clean copper (100) surface, ordered monolayer of the thiol C12H23F3S (R-SH → RS* + ½ H2, R = 12,12,12-trifluorododecyl), 4.51 molecules per nm², 2 per cell by r²SCAN+rVV10 on rev-vdW-DF2 geometries (remark: not checked against measurements; without the metal adatoms that real thiolates bind) => reaction energy per molecule (from the uncoated surface and the gas, negative if favourable) -2.70 eV